r²SCAN predicts that VMo2 [Cmcm] has a reflectance at a wavelength of 450 nm of 56 %, a reflectance at a wavelength of 550 nm of 60 %, a reflectance at a wavelength of 633 nm of 60 % and a reflectance at a wavelength of 650 nm of 61 %.
r²SCAN shifted to the HSE06 gap predicts that Na3Ca2SbS6 [C2/m] has a calculated excess of the optical onset over the energy gap of 0.06 eV, an absorption threshold for vertical transitions at α = 10 μm⁻¹ of 2.34 eV, a 589 nm absorption coefficient due to k-conserving transitions of 5.3 per μm and a theoretical maximum power conversion efficiency of a 0.5 μm thick solar cell from direct absorption of 22.8 %.
r²SCAN predicts that Zr3CoIn [C2/m] has a net magnetic moment μ of 0.00 μB per atom.
r²SCAN gives La2RhCu3As4 [P-4m2] a ⟨V_Bader⟩(La) of 21.3 Å^3, a ⟨V_Bader⟩(Rh) of 18.9 Å^3, a ⟨V_Bader⟩(Cu) of 13.4 Å^3 and a ⟨V_Bader⟩(As) of 20.7 Å^3.